Calculated properties

Within PBEsol on r2SCAN+rVV10 geometries, a shorted capacitor of polar (Pca21) ZrO2 (001) between Ti-ended TiN(111) electrodes (8 cation planes thick, rock-salt TiN strained to fit the film, abrupt single-domain model, polarization counted from cubic fluorite, with 1/2 N added for each outermost cation at its top interface, polarized toward the top interface) (remark: not checked against measurements) is found to have an out-of-plane electric field in the film (negative when opposite to the polarization) of -2.1 MV/cm. An O atom (of a hydroxyl; neighbours Ga at 1.84 Å (which has 4 O), In at 2.10 Å (6 O); H at 0.987 Å; 0.99 Å from the defect) at interstitial H (charge -1; as a hydroxyl; nearest metals Ga at 2.2 Å, In at 2.6 Å, Ga at 2.8 Å, Ga at 2.8 Å and Ga at 3.1 Å) in amorphous In-Ga oxide (In:Ga = 1:5) was studied in HSE06 ΔSCF on r2SCAN geometries (remark: a learned potential made the glass; metals trap two of the electrons, and in HSE06 such forms are almost never as stable as charge +1; includes a lasting rearrangement of the glass; without the cell's charged background, about 0.2 eV higher per unit of positive charge), where its E_B(O 1s) − ⟨E_B(O 1s, defect-free film)⟩ equals 0.53 eV. Within DFT-r2SCAN, CuBe [Pm-3m] (in shear on (110) along [001], other stresses relaxed) is found to have an initial shear modulus of 140 GPa. Within HSE06 on r2SCAN geometries, a Ga atom (neighbours O at 1.88, 1.94, 1.98 and 2.04 Å; H at 1.67 Å; nearest metal In at 3.17 Å; 1.67 Å from the defect) at an O vacancy holding one H (charge -1; as H on metal; the missing O was bonded to 3 In and 1 Ga; nearest metals In at 1.9 Å, Ga at 2.1 Å, In at 2.1 Å, In at 2.6 Å and In at 3.3 Å) in indium gallium oxide (amorphous, 2 In per 1 Ga) (remark: such values missed their lab check; a learned potential made the glass; the structure isn't a minimum in HSE06; it may ionize in a larger cell; metals trap two of the electrons, and in HSE06 such forms are almost never as stable as charge +1; the sign means little, as η is near 1) is found to have a C_Q (e²qQ/h) of ⁷¹Ga of 22.7 MHz and an EFG asymmetry parameter η of 0.90. Sb(i) diffusion in ZrB2 [P6/mmm, no. 191] was studied in DFT-r2SCAN (remark: not checked against measurements; may not be converged with the cell's size), where its highest saddle-point energy along the Sb diffusion path relative to bulk Sb equals 16.06 eV. Substitutional H on the Sb site (HSb) in AlSb (uncharged, H shifted off its lattice site, akin to an interstitial next to a vacancy, 1E20 defects per cm³) was studied in r2SCAN + T-matrix and Boltzmann transport (remark: this method missed its lab check; rough, as an atom is too loosely held to be harmonic), where its κ_L (300 K, boundary MFP 20 nm) equals 3.27 W/m·K, its κ_L (300 K, boundary MFP 100 nm) equals 5.07 W/m·K and its κ_L (300 K, boundary MFP 1000 nm) equals 6.98 W/m·K. Within r2SCAN+rVV10, a free-standing (001) film of 6 cation layers cut from tetragonal (P42/nmc) HfO2 (indexed on a 3.6 × 3.6 × 5.2 Å cell, with 2 HCl taken up on each face per 25 Å² cell) (remark: not checked against measurements; the bare film is only metastable) is found to have an average adsorption energy E_ads per HCl molecule, referenced to the clean slab (negative if favourable) of -1.527 eV. Within DFT-HSE06, the As-As pair (AsN–AsN) in GaN (net spin moment: 0 μB for charge +2, 1 μB for charge +1) is found to have a (+1/+2) defect level above the top of the valence band of 1.15 eV and a (+1/+2) defect level below the bottom of the conduction band of 2.07 eV. Within harmonic transition-state theory on optB88-vdW//rev-vdW-DF2, the reaction Rh(MeCp)(chd)* + O* → Rh(cyclo[CH2CHCHCHCHCH])(MeCp)* + OH* on Rh(111) (chd: 1,3-cyclohexadiene) (remark: the same calculation in rev-vdW-DF2 missed its lab check on barriers; an adsorbate's ring lies on the surface, and has nearly left its metal) is found to have a log10 of the reverse rate coefficient in s⁻¹ per surface site at 300 °C, for unit coverages of the reacting species of -13.4. The reaction Al-O + H2 → Al-H + H-O of one molecule with one Al-O bond in HfAl2O5 in the amorphous state (for one 1.66 Å Al–O bond chosen for its low-energy transition state, attacked Al coordinated by 4 O, leaving O by 2 Al, Al–O–Al angle 139°) was studied in r2SCAN+rVV10 (remark: a learned potential made the glass; the attacked bond doesn't fully break), where its calculated supercell bandgap at the Γ point in the transition state equals 3.79 eV and its calculated E_g (supercell, Γ, product state) equals 4.04 eV. Within r2SCAN+rVV10, the etch step (*C)3CH + HCl(g) → (*C)3CCl + H2(g) (HCl replacing H) on fully H-terminated diamond(111) (1 ML, one H per top-layer C) (cell area 0.88 nm²) (remark: the saddle may be that of another motion) is found to have a C-Cl distance at the transition state (a bond that the reaction forms) of 3.96 Å, a H-H distance at the transition state (a bond that the reaction forms) of 0.77 Å, a chlorine–hydrogen separation in the transition state for the bond that breaks of 2.30 Å, a carbon–hydrogen separation in the transition state for the bond that breaks of 2.56 Å and a lower bound for the imaginary wavenumber at the transition state of 269 1/cm. Within LAK on r2SCAN geometries, an O atom (bonded to 1 Ga and 2 Zn; 2.13 Å from the defect) at an O vacancy holding two H (charge +2; as one H on metal and a hydroxyl; the missing O was bonded to 2 Ga and 1 Zn; nearest metals Ga at 1.5 Å, Zn at 2.4 Å, Ga at 2.5 Å, Zn at 3.1 Å and Zn at 3.3 Å) in amorphous Ga-Zn oxide (Ga:Zn = 1:1) (remark: such values missed their lab check; a learned potential made the glass) is found to have a ¹⁷O QCC (C_Q) of 3.76 MHz. Within HSE06 on r2SCAN geometries, Cd_Al at a c-type screw threading dislocation in AlN [P63mc, no. 186] (b = [0001], u = [0001], lowest-energy core of those found, linear defect density 1/(10.0 Å)) (remark: not checked against measurements) is found to have a stable q (core site, E_F − E_V = E_g/2) of -1 e, a lowest-formation-energy charge state in the bulk crystal, E_F at midgap of -1 e, a charge transition level ε(0/-1) at the dislocation core, relative to the bulk VBM of 2.06 eV, a Fermi level above the bulk VBM at which the defect in the bulk changes between charge states +1 and 0 of 0.31 eV and a Fermi level above the bulk VBM at which the defect in the bulk changes between charge states 0 and -1 of 1.01 eV. Within r2SCAN + transition-state theory with a kT/h prefactor, an O vacancy near the interface of amorphous Al2O3 on β-Ga2O3(-201) (1.4 Å into the amorphous Al2O3 from interface 1, total charge +2, reaction: H in the O vacancy + H on a nearby anion → the vacancy + H2) (remark: one path at one site in one model; not checked against measurements) is found to have a lg(k_f/s⁻¹), ZPE-corrected, at 125 °C of -0.3, a lg(k_f/s⁻¹), ZPE-corrected, at 400 °C of 5.3, a log10(k_reverse [s⁻¹]) at 125 °C, incl. ZPE of 5.8 and a log10(k_reverse [s⁻¹]) at 400 °C, incl. ZPE of 8.9. the reaction H2* → 2 H* on Al-terminated Al3Ta(110) precovered with 17.2 Al per nm² (supercell area of 1.4 nm²) was studied in optB88-vdW//rev-vdW-DF2 (remark: the same calculation in rev-vdW-DF2 missed its lab check on clean surfaces' barriers), where its E_a of the reverse step, with the products adsorbed apart as the reference equals 1.09 eV, its transition-state energy relative to the gas-phase reactant equals 1.11 eV and its change in transition-state energy from the clean surface, with both energies relative to the gas equals 0.15 eV. Within RPBE, Ta diffusion along the Σ13 (31-40)[0001] symmetric tilt grain boundary in hcp Ru (remark: the same calculation in r2SCAN missed its lab check; may depend on the cell's width) is found to have a Ta interstitial(cy) migration barrier along [0001] of 1.46 eV and a Ta interstitial(cy) migration barrier along [5-720] of 1.88 eV. Within DFT-HSE06, the N-Sn pair (NGe–SnGe) in Ge (at the measured lattice, charge +1, C3v symmetry, local vibrational mode: the 2nd highest of 2, 2-fold degenerate) is found to have a harmonic mode frequency ω (64-site supercell, Brillouin zone sampled at one point) of 425 1/cm. Within LAK on r2SCAN geometries, an O atom (bonded to 3 In and 1 Ga; 3.73 Å from the defect) at interstitial H (charge -1; as a hydroxyl; nearest metals Ga at 2.4 Å, Ga at 2.6 Å, Ga at 2.6 Å, In at 2.7 Å and In at 3.4 Å) in indium gallium oxide (amorphous, 1 In per 1 Ga) (remark: such values missed their lab check; a learned potential made the glass; metals trap two of the electrons, and in HSE06 such forms are almost never as stable as charge +1) is found to have a ¹⁷O QCC (C_Q) of -1.96 MHz. Within DFT-PBEsol, polar orthorhombic (Pca21) ZrO2 with Zn on 6.25% of the cation sites and W on 6.25% of the cation sites (stress-free, one quasi-random Zr28Zn2W2O64 cell) is found to have a mean static dielectric constant at fixed strain of 28.0, a κ along the long axis a (static, fixed strain) of 23.5, an ε_22(0), electronic plus ionic, at fixed strain of 30.8 and an ε_33^S (static, polar axis c) of 29.8. an unsupported (0001) nanosheet of 6 cation layers taken from the wurtzite polymorph of ZnO (P6_3mc) (2×2 surface unit cell (36 Å²) with 3 each of OH⁻ and H⁺ adsorbed on the positive and negative sides, respectively) was studied in r2SCAN+rVV10 (remark: not checked against measurements; unsure, as the film's gap is nearly or fully closed in r2SCAN+rVV10; sensitive to the arrangement of H), where its E_vac(P+ face) − E_vac(P− face) equals 2.04 eV. the O penetration TS at Ti5Si3(0001) (Si/Ti-terminated) (most weakly held atom of an adsorbed O layer, 10.4 atoms per nm² (5 per cell), remainder left on the surface, between the shallow (≤ 2.15 Å) and deeper (2.15–4.3 Å) minima, both lowest-energy sites) was studied in rev-vdW-DF2, where its frozen-host vibration frequency of the oxygen atom for the softer of its two modes transverse to the path equals 414 1/cm and its higher frequency of the two O modes orthogonal to the reaction coordinate in a rigid host equals 650 1/cm. Within binary-encounter-Bethe (BEB) theory on G0W0 levels//ωB97X-D3(BJ), gaseous PH2Ph (name: phenylphosphine) (remark: not checked against measurements) is found to have a total electron ionization cross section at 70 eV of 18.5 Å², a total electron ionization cross section at 100 eV of 17.7 Å², a total electron ionization cross section at 200 eV of 13.7 Å², a total electron ionization cross section at 500 eV of 7.86 Å² and a total electron ionization cross section at 1000 eV of 4.73 Å². Within BEEF-vdW on rev-vdW-DF2 geometries, an ordered monolayer of the amine C12H27N (R-NH2 → RNH2*, R = dodecyl) on clean (001) surface of monoclinic ZrO2 (remark: this kind of calculation missed its lab check; at one density or more, includes a rearrangement of the surface) is found to have a grafting density that minimizes the energy per molecule (candidates 2.48 and 3.73) of 2.48 molecules/nm². An ordered monolayer of the thiol C18H38S (R-SH → RS* + ½ H2, R = octadecyl) on (0001) face of bare titanium (1-molecule cell, 4.49 molecules/nm²) was studied in optB88-vdW on rev-vdW-DF2 geometries (remark: not checked against measurements; r2SCAN+rVV10's magnetism here may be an artefact; without spin, though the layer may be magnetic), where its average reaction energy per adsorbate (uncoated surface and gas as reference, negative = favourable) equals -4.82 eV. Within r2SCAN+rVV10, one N2 molecule on free-standing monolayer h-BN with a triangular 16-atom hole (ten B and six N) whose 12 rim atoms are replaced by O (the relaxed defect's two sides differ, and one is called the upper, in its physisorption well on the way in from above) is found to have a largest atomic shift in the 2D host lattice of 0.04 Å and a net spin magnetisation of 0.00 μ_B. Within rev-vdW-DF2, the deposition of one formula unit of solid NiAl3 from one Ni(CH2CHCH2)2(g) and 11 AlH(CH3)2(g), releasing 2 Al(CH2CHCH2)(CH3)2(g), 6 Al(CH3)3(g) and 11/2 H2(g) (remark: this method missed its lab check, putting depositions too far uphill) is found to have a ΔE_elec of reaction of -7.41 eV, a thermodynamic driving force as ΔG of reaction at 200 °C, each gas at 1 bar of -6.87 eV, a thermodynamic driving force as ΔG of reaction at 300 °C, each gas at 1 bar of -6.82 eV and a thermodynamic driving force as ΔG of reaction at 400 °C, each gas at 1 bar of -6.77 eV. Within rev-vdW-DF2, adsorbed SiH3N(CH3)2 on the silicon-terminated (10-12) surface of TaSi2 already bearing 7.9 CH3 per square nanometer (supercell area of 1.53 nm²) (remark: this method missed its lab check on clean surfaces; the surface itself rearranges; an adsorbed state may be short-lived; it may split as it lands; the layer has a lower arrangement that the search missed) is found to have a ΔE_ads (negative for stable adsorption) of -0.48 eV. Substitutional Ga on the Ti site (GaTi) in TiSi [Pnma, no. 62] was studied in DFT-r2SCAN, where its QTAIM atomic charge q(Ga) equals 0.31 e, its μ(Ga) equals 0 μ_B, its relaxation volume equals 2.8 Å3, its d_min(Ga-Si) equals 2.41 Å and its d_min(Ga-Ti) equals 2.92 Å. Within r2SCAN with half a core hole, an O atom (neighbours Ga at 1.83 Å (which has 4 O), Ga at 1.85 Å (4 O), Zn at 1.97 Å (4 O); 3.06 Å from the defect) at an O vacancy (charge +2; the missing O was bonded to 3 Ga; nearest metals Ga at 2.7 Å, Ga at 2.7 Å, Ga at 3.3 Å, Zn at 3.3 Å and Ga at 3.3 Å) in gallium zinc oxide (amorphous, 2 Ga per 1 Zn) (spectral broadening 1 eV, measured ZnO peak used as the energy calibration standard) (remark: not checked against measurements; a learned potential made the glass) is found to have an O K-edge XANES peak height (absolute cross section, peak 1 of 3) of 1.24 Mb, an O K-edge XAS intensity at the top of peak 2 of 3 (as a cross section) of 0.51 Mb and an absolute height of the 3rd of 3 oxygen K-edge absorption peaks of 0.49 Mb. Within r2SCAN+rVV10//rev-vdW-DF2, SiCl2CH3(ads) on the mixed Ni–Si termination of NiSi(010) (unit cell edges b < a < c) (remark: the same calculation in rev-vdW-DF2 missed its lab check) is found to have a ΔE_f [CH4(g)/SiH4(g)/HCl(g)/H2(g) reference] of -2.79 eV. gas-phase DEA to AsH2(hmds) forming AsH2 + hmds⁻ (hmds: bis(trimethylsilyl)amido) was studied in PBE0-D3(BJ)//ωB97X-D3(BJ) (remark: not checked against measurements), where its thermodynamic energy threshold E_thr at 0 K equals 0.40 eV. The band of the N-C stretch of CH2 bonded to C and N (mixed with the C-C stretch of CH3 bonded to C; rock of CH3 bonded to C; the lower in wavenumber of 2 such; one mode per cell) at the reacting site after the step N-H* + Hf(NEtMe)4 → N-Hf(NEtMe)3* + HNEtMe on β-Si3N4(0001) with 6.0 NH2/nm² and 6.0 NH/nm² (1.5 nm² surface cell) was studied in DFT-PBEsol (remark: such values missed their lab check in r2SCAN+rVV10; the product may have lower forms), where its harmonic frequency ω equals 869 1/cm.